Simulation summary

formula; system; method; remark; result
SiCl₄ on O-terminated TiN(111), with 1 ML O in the next-layer N sites and 1/3 of the O atoms capped by H; non-dissociative adsorption, θ = 1.08 nm⁻²; rev-vdW-DF2; "not checked against measurements; an idealized termination"; adsorption energy (negative if bound) -0.46 eV
Ir(acac)(CO)2 adsorbed on Si-terminated IrSi(011) (axes b < a < c); acac: acetylacetonate; RPBE//rev-vdW-DF2; the same calculation in rev-vdW-DF2 missed its lab check; "adsorption energy E_ads (negative = bound) -0.68 eV; ΔE_f [Ir(s), CH₄(g), H₂O(g), H₂(g) reference] 9.70 eV"
BH₃ on F-precovered Ru(0001) (11.8 F/nm²); 1.02 nm² surface supercell; rev-vdW-DF2; this method missed its lab check on clean surfaces; "adsorption energy E_ads (negative = bound) -1.40 eV; adsorption energy penalty vs. the clean surface (positive = weaker binding) 1.60 eV"
enol acetylacetone adsorbed on clean Ta(110); non-dissociative adsorption, θ = 0.81 nm⁻²; rev-vdW-DF2; the same calculation in r2SCAN+rVV10 missed its lab check; adsorption energy (negative if bound) -3.22 eV
Zr(OEt)4 adsorbed on hydroxylated α-Al2O3(0001), with 15.3 bridging OH per nm²; coverage 0.73 per nm², intact; rev-vdW-DF2//r²SCAN+rVV10; "not checked against measurements; counts from the monomer, though the vapour can be largely dimers"; adsorption energy (negative if bound) -1.72 eV
SiH₄ on chlorinated rutile TiO₂(110) (2.6 terminal Cl and 2.6 bridging Cl per nm²); non-dissociative adsorption, θ = 0.87 nm⁻²; ωB97M-V//r²SCAN+rVV10; "not checked against measurements; depends on the slab's thickness; at best metastable, as a reacted form is lower in r2SCAN+rVV10"; adsorption energy (negative if bound) -0.63 eV
Si₂Cl₆ on α-cristobalite SiO₂(101) with 4.9 Si-CH₃/nm²; non-dissociative adsorption, θ = 0.61 nm⁻²; r²SCAN+rVV10; not checked against measurements; adsorption energy (negative if bound) -0.39 eV
HN(CH3)2 adsorbed on Si-terminated PtSi(011) (axes b < a < c); -; RPBE//rev-vdW-DF2; the same calculation in rev-vdW-DF2 missed its lab check; "adsorption energy E_ads (negative = bound) -0.89 eV; ΔE_form with CH₄, NH₃ and H₂ gases as the energy reference 1.31 eV"
Ta(NMe2)5 adsorbed on bare RuAl(110); coverage 1.00 per nm², intact; rev-vdW-DF2; "the same calculation in r2SCAN+rVV10 missed its lab check; at best metastable, as a reacted form is lower in r2SCAN+rVV10"; adsorption energy (negative if bound) -1.36 eV
ZrCl₄ on an initially clean, non-crystalline InGaZnO₄ surface; non-dissociative adsorption, θ = 0.86 nm⁻²; ωB97M-V//r²SCAN+rVV10; "not checked against measurements; one small patch, and a learned potential made the glass"; adsorption energy (negative if bound) -3.93 eV
AlHF2 adsorbed on Al/Rh-terminated RhAl(110); -; rev-vdW-DF2; this method missed its lab check; "adsorption energy E_ads (negative = bound) -2.62 eV; reaction energy of formation from solid aluminum, gaseous HF and gaseous H₂ -4.83 eV"
Ir(Me-amd)(CO)2 adsorbed on Al/Ir-terminated IrAl(110); Me-amd: N,N'-dimethylacetamidinate; r²SCAN+rVV10//rev-vdW-DF2; the same calculation in rev-vdW-DF2 missed its lab check; "adsorption energy E_ads (negative = bound) -3.48 eV; formation energy (reference states: Ir(s), CH₄(g), NH₃(g), H₂O(g), H₂(g)) 6.85 eV"
atomic Cl adsorbed on bare zinc-blende ZnS(110); adsorbate surface density 0.82 × 10¹⁸ m⁻²; HSE06-D3//r²SCAN+rVV10; "the same calculation in r2SCAN+rVV10 missed its lab check; the gap nearly closes, so it's sensitive to the cell and method"; "adsorption energy (negative if bound) -1.01 eV; adsorption energy relative to ½ Cl₂ 0.30 eV"
atomic Cl adsorbed on fluorinated rutile SnO2(110), with 4.7 terminal F and 4.7 bridging F per nm²; adsorbate surface density 0.78 × 10¹⁸ m⁻²; rev-vdW-DF2//r²SCAN+rVV10; "not checked against measurements; depends on the slab's thickness"; "adsorption energy (negative if bound) -0.23 eV; adsorption energy relative to ½ Cl₂ 1.18 eV"
EtSH adsorbed on Si(100)-(2×1), with one Cl on each dimer atom; non-dissociative adsorption, θ = 0.85 nm⁻²; r²SCAN+rVV10; not checked against measurements; adsorption energy (negative if bound) -0.27 eV
AlMe3 adsorbed on bare 4H-SiC(11-20); non-dissociative adsorption, θ = 0.93 nm⁻²; r²SCAN+rVV10; "this method missed its lab check; counts from the monomer, though the vapour can be largely dimers"; adsorption energy (negative if bound) -3.31 eV
ZnEt2 adsorbed on Ge(100)-(2×1), with one H on each dimer atom; non-dissociative adsorption, θ = 0.78 nm⁻²; HSE06-D3//r²SCAN+rVV10; "not checked against measurements; at best metastable, as a reacted form is lower in r2SCAN+rVV10"; adsorption energy (negative if bound) -0.69 eV
HfCl₄ adsorbate on (2×1)-reconstructed diamond(100) terminated by one H per surface dimer atom; non-dissociative adsorption, θ = 0.99 nm⁻²; RPA+rSE@PBEsol//r²SCAN+rVV10; not checked against measurements; adsorption energy (negative if bound) -0.39 eV
dicobalt hexacarbonyl tert-butylacetylene adsorbed on β-Si3N4(0001) with 6.0 OH and 6.0 NH per nm²; non-dissociative adsorption, θ = 0.67 nm⁻²; rev-vdW-DF2//r²SCAN+rVV10; "not checked against measurements; the surface is metastable, as it has a lower form"; adsorption energy (negative if bound) -0.67 eV
H₂ on Br-precovered Mo(110) (3.6 Br/nm²); 1.12 nm² surface supercell; RPBE//rev-vdW-DF2; the same calculation in rev-vdW-DF2 missed its lab check on clean surfaces; adsorption energy E_ads (negative = bound) -0.14 eV
RhCl(PF₃)₂ on H-precovered Rh(111) (5.1 H/nm²); 1.57 nm² surface supercell; optB88-vdW//rev-vdW-DF2; "the same calculation in rev-vdW-DF2 missed its lab check on clean surfaces; it may split as it lands"; "adsorption energy E_ads (negative = bound) -3.32 eV; adsorption energy penalty vs. the clean surface (positive = weaker binding) 0.07 eV"
RuCp2 adsorbed on bare MgO(100); coverage 0.71 per nm², intact; HSE06-D3//r²SCAN+rVV10; not checked against measurements; adsorption energy (negative if bound) -0.88 eV
N* on clean Co(0001); adsorbate surface density 1.19 × 10¹⁸ m⁻²; r²SCAN+rVV10; this method missed its lab check; "adsorption energy (negative if bound) -4.99 eV; adsorption energy relative to ½ N₂ -0.20 eV"
adsorbed SiCl₂ on clean CoSi₂(111) with a Si–Co–Si triple layer as the outermost layer; non-dissociative adsorption, θ = 0.91 nm⁻²; r²SCAN+rVV10; not checked against measurements; adsorption energy (negative if bound) -2.90 eV